{"compound": "tetragonal Mg4NbPd5", "space_group": "No. 123", "system": "(110) face, 8.3 Å thin film", "method": "GGA-PBEsol", "electron work function [eV]": 4.12}
{"compound": "trigonal Cu4Zn3Al2", "space_group": "No. 164", "system": "(10-10) face, 7.2 Å thin film", "method": "DFT-LDA", "remark": "doubtful: the cells may differ in a second way, such as a distortion that only some of them made, so their differences needn't come from the stated change", "electron work function [eV]": 4.59}